| formula | symmetry | theory | result |
|---|---|---|---|
| Cr$_2$RuRh | Pmmn | r²SCAN | avg. Bader vol. (Cr) 10.2 Å3; avg. Bader vol. (Ru) 16.6 Å3; avg. Bader vol. (Rh) 16.5 Å3 |
| YCoB$_5$O$_{10}$ | P2$_1$/c | r2SCAN+U | avg. Bader vol. (Y) 12.2 Å3; avg. Bader vol. (Co) 9.8 Å3; avg. Bader vol. (B) 1.3 Å3; avg. Bader vol. (O) 12.3 Å3 |
| Rb2NiF4 | I4/mmm | r2SCAN+U | avg. Bader vol. (Rb) 24.3 Å3; avg. Bader vol. (Ni) 8.7 Å3; avg. Bader vol. (F) 14.2 Å3 |
| BaFeNpO$_5$ | C2/c | r2SCAN+U | avg. Bader vol. (Ba) 24.5 Å3; avg. Bader vol. (Fe) 12.6 Å3; avg. Bader vol. (Np) 14.1 Å3; avg. Bader vol. (O) 15.5 Å3 |
| TiMnSb | Pnma | r²SCAN | avg. Bader vol. (Ti) 12.5 Å3; avg. Bader vol. (Mn) 14.4 Å3; avg. Bader vol. (Sb) 28.1 Å3 |
| Mg$_2$Ag$_3$Sn$_2$ | Immm | r²SCAN | avg. Bader vol. (Mg) 7.3 Å3; avg. Bader vol. (Ag) 25.6 Å3; avg. Bader vol. (Sn) 28.6 Å3 |
| MoIr$_3$ | Pmmn | r²SCAN | avg. Bader vol. (Mo) 11.6 Å3; avg. Bader vol. (Ir) 15.4 Å3 |
| CaNiGe | I41md | r²SCAN | avg. Bader vol. (Ca) 13.8 Å3; avg. Bader vol. (Ni) 20.0 Å3; avg. Bader vol. (Ge) 25.1 Å3 |
| Au$_4$GeBi$_2$ | P2$_1$/m | r²SCAN | avg. Bader vol. (Au) 23.4 Å3; avg. Bader vol. (Ge) 16.9 Å3; avg. Bader vol. (Bi) 25.2 Å3 |
| Ba$_2$ZrTaS$_6$ | P2$_1$/c | r²SCAN | avg. Bader vol. (Ba) 26.2 Å3; avg. Bader vol. (Zr) 12.6 Å3; avg. Bader vol. (Ta) 12.2 Å3; avg. Bader vol. (S) 27.1 Å3 |
| LaYIr$_2$Ga$_2$ | P$\bar{3}$m1 | r²SCAN | avg. Bader vol. (La) 21.7 Å3; avg. Bader vol. (Y) 14.4 Å3; avg. Bader vol. (Ir) 28.0 Å3; avg. Bader vol. (Ga) 16.8 Å3 |
| MnPd$_{15}$Zn$_4$ | P4/mmm | r²SCAN | avg. Bader vol. (Mn) 10.7 Å3; avg. Bader vol. (Pd) 15.7 Å3; avg. Bader vol. (Zn) 11.2 Å3 |
| Sr$_5$(AsO$_4$)$_3$Cl | P6$_3$/m | r²SCAN | avg. Bader vol. (Sr) 17.1 Å3; avg. Bader vol. (As) 7.8 Å3; avg. Bader vol. (O) 16.0 Å3; avg. Bader vol. (Cl) 29.1 Å3 |
| Fe$_2$Pt$_8$Cu | C2/m | r²SCAN | avg. Bader vol. (Fe) 9.5 Å3; avg. Bader vol. (Pt) 16.4 Å3; avg. Bader vol. (Cu) 10.3 Å3 |
| Ca3Rh3Zn8 | Immm | r²SCAN | avg. Bader vol. (Ca) 13.6 Å3; avg. Bader vol. (Rh) 21.0 Å3; avg. Bader vol. (Zn) 18.4 Å3 |
| Na$_4$MoO$_5$ | P$\bar{1}$ | r²SCAN | avg. Bader vol. (Na) 8.1 Å3; avg. Bader vol. (Mo) 9.7 Å3; avg. Bader vol. (O) 16.5 Å3 |
| C$_8$H$_6$Br$_2$O | P2$_1$2$_1$2$_1$ | r2SCAN+rVV10 | avg. Bader vol. (C) 10.2 Å3; avg. Bader vol. (H) 5.8 Å3; avg. Bader vol. (O) 17.0 Å3; avg. Bader vol. (Br) 35.6 Å3 |
| CuAgZnGa | P4mm | r²SCAN | avg. Bader vol. (Cu) 12.9 Å3; avg. Bader vol. (Ag) 17.4 Å3; avg. Bader vol. (Zn) 13.1 Å3; avg. Bader vol. (Ga) 14.7 Å3 |
| Y$_2$Ti$_4$In$_3$C$_3$ | C2/c | r²SCAN | avg. Bader vol. (Y) 15.5 Å3; avg. Bader vol. (Ti) 10.6 Å3; avg. Bader vol. (In) 27.5 Å3; avg. Bader vol. (C) 15.6 Å3 |
| C$_{10}$H$_{20}$O$_2$Si | P$\bar{1}$ | r2SCAN+rVV10 | avg. Bader vol. (H) 6.2 Å3; avg. Bader vol. (Si) 3.6 Å3; avg. Bader vol. (C) 9.0 Å3; avg. Bader vol. (O) 18.2 Å3 |
| YMg$_2$Si$_2$ | P4/mmm | r²SCAN | avg. Bader vol. (Y) 17.4 Å3; avg. Bader vol. (Mg) 7.5 Å3; avg. Bader vol. (Si) 34.2 Å3 |
| Pd$_3$AuP$_8$ | R$\bar{3}$ | r²SCAN | avg. Bader vol. (Pd) 15.6 Å3; avg. Bader vol. (Au) 18.4 Å3; avg. Bader vol. (P) 16.2 Å3 |
| La6Bi3Te2Se | C2/m | r2SCAN+rVV10 | avg. Bader vol. (La) 24.9 Å3; avg. Bader vol. (Bi) 45.7 Å3; avg. Bader vol. (Te) 43.1 Å3; avg. Bader vol. (Se) 36.4 Å3 |
| Li$_2$Mg$_2$NiIrSn$_2$ | P$\bar{4}$m2 | r²SCAN | avg. Bader vol. (Li) 3.4 Å3; avg. Bader vol. (Mg) 6.1 Å3; avg. Bader vol. (Ni) 21.9 Å3; avg. Bader vol. (Ir) 31.9 Å3; avg. Bader vol. (Sn) 26.9 Å3 |